Within MACE-MPA-0 (machine-learned potential), PbGaAlSe4 (P4/nbm) is found to have a formation energy of -0.7 eV per atom.